Computed values

formula  symmetry  case  theory  remark  result
amorphous InGaZnO4 with 6.9 OH per nm²  -  N atom (bonded to H, C and Si, and to Ga of the surface) of intact adsorbed SiH2(NHtBu)2, coverage 0.43 per nm²  r2SCAN on r2SCAN+rVV10 geometries  one small patch, and a learned potential made the glass; the surface is metastable, as it has a lower form; a bond of the surface opens  ground-state Bader charge of N -1.42 e; Bader atomic charge q(N) in the core-hole final state, hole charge counted -1.32 e; gain in QTAIM electron population of the adsorbate due to the core hole (exaggerates the charge transfer) 0.27
sublimation of 2 mol of solid CdBr2 to 1 mol of gaseous Cd2Br4  -  layered structure, space group R-3m, 1 formula unit per primitive cell  r2SCAN+rVV10//rev-vdW-DF2  the same calculation in rev-vdW-DF2 missed its lab check on differences between like compounds; the volume may be wrong, to judge by measurements  vibrationless sublimation energy Δ_subE at 0 K 263.9 kJ mol⁻¹; latent heat of sublimation at 298 K 259.1 kJ mol⁻¹
H/Si0.5Ge0.5(100)-p(2×2) (buckled dimers) at 9.8 H nm⁻², from the clean surface  -  removal of one surface atom as SiH2(g), 1.23 nm² supercell  HSE06//r2SCAN+rVV10  not checked against measurements; a rebuilt layer, which a real surface needn't reach; an upper bound; one random arrangement of the alloy  lowest removal energy found among the sites, with any ligands supplied by the surface 4.16 eV
silicon impurity diffusion along the Σ7 [-111](321) STGB of FCC iridium  -  -  r2SCAN  this method missed its lab check  Si_Ir–V_Ir pair migration barrier along [-111] 1.30 eV; Si_Ir–V_Ir pair migration barrier along [1-45] 1.42 eV; Si interstitial/interstitialcy migration energy, [-111] direction 2.32 eV; Si interstitial/interstitialcy migration energy, [1-45] direction 2.72 eV
the reaction H2O* → OH* + H* on Ru(0001) precovered with 5.9 C2H5 per nm²  -  1.02 nm² cell  optB88-vdW//rev-vdW-DF2  not checked against measurements  ΔEr (each adsorbed species calculated separately) -0.38 eV
alpha-quartz SiO2  P3_221, No. 154  vacancy–germanium complex (VO–GeSi), μ_tot(q = +1) = 1 μB, μ_tot(q = 0) = 0 μB, q = 0 in a metastable atomic configuration  r2SCAN + one-dimensional multiphonon theory with HSE06 coupling  one charge is never the lowest (negative U); such values missed their lab check badly, and real capture can be far faster  σp (direct multiphonon, 300 K, q = 0) 3.2e-17 cm²
(2×1)-reconstructed Ge(100) surface with each dimer atom capped by one H  -  C atom (in C4H10AlO; bonded to H, O and 2 C) of the adsorbed product of the step Ge-H* + AlMe2(OiPr) → Ge-AlMe(OiPr)* + CH4, surface concentration Γ = 0.78 nm⁻²  r2SCAN ΔSCF on r2SCAN+rVV10 geometries  not checked against measurements; the product may have lower forms  C 1s core-level shift (CLS) referenced to the C atom with H, O and 2 C neighbors in gas-phase Al(CH3)2(OiPr) -1.04 eV; initial-state part of the C 1s shift (relative to C bonded to H, O and 2 C in gaseous AlMe2(OiPr)) 0.33 eV; final-state (screening) contribution to the C 1s core-level binding-energy shift relative to C bonded to H, O and 2 C in gaseous AlMe2(OiPr) -1.37 eV
amorphous In-Ga-O with In:Ga = 1:5  -  O atom (bonded to 1 In and 2 Ga; 2.79 Å from the defect) at an O vacancy holding one H (charge +1; as H on metal; the missing O was bonded to 1 In and 2 Ga; nearest metals Ga at 1.6 Å, Ga at 2.0 Å, In at 2.5 Å, Ga at 3.3 Å and Ga at 3.6 Å)  HSE06 on r2SCAN geometries  such values missed their lab check; a learned potential made the glass  ¹⁷O quadrupole coupling constant (C_Q) 4.40 MHz
the gas-phase ion-pair formation e⁻ + Mg(OH)(OtBu) → Mg(OtBu)⁺ (rearranged) + OH⁻ + e⁻  -  -  CCSD(T)//ωB97X-D3(BJ)  not checked against measurements  thermochemical threshold at 0 K 10.00 eV
zinc-blende ZnS  F-43m  interstitial Ni  r2SCAN with HSE06 band edges  a lower state may be missing; such peaks were too low in GaN  PL peak position for radiative electron capture by the +1 charge state 1.34 eV
monoclinic ZrO2  P2_1/c, No. 14  iron substitutional on zirconium (FeZr), net spin moment: 5 μB for charge -1, 4 μB for charge -2  r2SCAN  this method missed its lab check  (2-/-) defect level above the top of the valence band 3.05 eV; (2-/-) defect level below the bottom of the conduction band 1.10 eV
the gas-phase oxidative addition CuI + CH3OH → CuH(CH3O)I  -  -  transition-state theory with Eckart tunneling on ωB97M-V//ωB97X-D3(BJ)  this method missed its lab check on rates; needs a change of spin, so may be far slower; may be far slower at low pressure; a path in another spin may be far faster  log_10 Pr (reaction probability per collision, triplet path, HPL, 100 °C) -43.4; log_10 Pr (reaction probability per collision, triplet path, HPL, 200 °C) -35.0; log_10 Pr (reaction probability per collision, triplet path, HPL, 300 °C) -29.5; log_10 Pr (reaction probability per collision, triplet path, HPL, 400 °C) -25.5